Within r2SCAN with independent particles and HSE06's gap, at 532 nm, Sr2MgWO6 (I4/m) (gap: own, wavelength: 532, thickness: 500) is found to have a real part of the refractive index at 532 nm (provided the direct gap exceeds the photon energy) of 2.10 and a birefringence at 532 nm (if below the direct band gap) of 0.008.